Q: What does PET-OMat-S (machine-learned potential) give for hexagonal LaNiSb (P6_3/mmc, no. 194)?
A: The energy of formation is -0.9 eV per atom.

Task: estimate the HSE06 hybrid DFT result for trigonal BaMgAu2Al2 (P-3m1, no. 164).
Answer: energy of formation -0.6 eV per atom

Task: estimate the r2SCAN meta-GGA result for rhombohedral Mg3Ti2 (R-3m, no. 166).
Answer: energy of formation 0.1 eV per atom

Task: estimate the HSE06 hybrid DFT result for hexagonal HfTi2 (P-62m, no. 189) (remark: doubtful: it includes the strain energy of another functional's geometry).
Answer: energy of formation 0.0 eV per atom

Task: estimate the vdW-DF3-opt2 result for monoclinic Ba3Zn2P4 (C2/m, no. 12).
Answer: energy of formation -0.9 eV per atom

Q: What does DFT (PBEsol) give for rhombohedral AgAuSrSnCl6 (R3, no. 146)?
A: The energy of formation is -1.1 eV per atom.

As measured, ZrSiO4 (zircon, I41/amd) has a formation enthalpy of -2034.2 kJ/mol (298.15 K).
Task: estimate the DFT (PBEsol) result for ZrSiO4 (I-4m2).
Answer: energy of formation -3.1 eV per atom

Task: estimate the MACE-MPA-0 (machine-learned potential) result for orthorhombic Pb2ZnSSe2 (Imm2, no. 44).
Answer: energy of formation -0.5 eV per atom

Task: estimate the DFT (PBEsol) result for orthorhombic Mo2IrNi (Cmmm, no. 65).
Answer: energy of formation -0.1 eV per atom

Q: What does DFT-LDA give for Rh5Ru (P4/mmm) (remark: doubtful: it includes the strain energy of another functional's geometry)?
A: The energy of formation is 0.0 eV per atom.

Q: What does MACE-MPA-0 (machine-learned potential) give for cubic ordered Zn0.75Hg0.25Sn2 (Pm-3m, no. 221)?
A: The energy of formation is 0.1 eV per atom.

Task: estimate the MACE-MPA-0 (machine-learned potential) result for orthorhombic Rb2K3AgO2Te (Pmm2, no. 25).
Answer: energy of formation -1.1 eV per atom

Task: estimate the r2SCAN-L result for orthorhombic IrPTe (Pmn2_1, no. 31).
Answer: energy of formation -0.5 eV per atom

Q: What does vdW-DF2 give for tetragonal Li4CaN2 (I4_1/amd, no. 141)?
A: The energy of formation is -0.8 eV per atom.

Q: What does DFT-LDA give for orthorhombic PdRhCo3 (Cmmm, no. 65) (remark: doubtful: it includes the strain energy of another functional's geometry)?
A: The energy of formation is 0.1 eV per atom.

Task: estimate the r2SCAN meta-GGA result for orthorhombic BaAl2Te4 (Cccm, no. 66).
Answer: energy of formation -1.1 eV per atom

Q: What does AM05 give for rhombohedral ordered AlP0.125As0.875 (R3m, no. 160) (remark: doubtful: it includes the strain energy of another functional's geometry)?
A: The energy of formation is -0.4 eV per atom.

Task: estimate the r2SCAN+D3(BJ)-ATM result for rhombohedral ZrNb3O6 (R-3, no. 148) (remark: doubtful: it includes the strain energy of another functional's geometry).
Answer: energy of formation -2.9 eV per atom

In the lab, GeO2 (P42/mnm) shows a formation enthalpy of -580 kJ/mol (tetragonal, 298 K).
Q: What does RPA@r2SCAN give for rutile GeO2 (P42/mnm)?
A: The energy of formation is -1.9 eV per atom.

Task: estimate the r2SCAN meta-GGA result for orthorhombic Ag2GeSeTe2 (Cmc2_1, no. 36).
Answer: energy of formation -0.1 eV per atom

Task: estimate the PET-OMAD-S (machine-learned potential) result for L12 NbZn3 (Pm-3m).
Answer: energy of formation -0.2 eV per atom

Task: estimate the MACE-MPA-0 (machine-learned potential) result for orthorhombic MgCd3Se2S2 (Cmm2, no. 35).
Answer: energy of formation -0.8 eV per atom

Q: What does r2SCAN-L give for Sc2NiBi (Amm2)?
A: The energy of formation is -0.5 eV per atom.

Q: What does WC give for rhombohedral NaLaHf2O6 (R3, no. 146)?
A: The energy of formation is -3.4 eV per atom.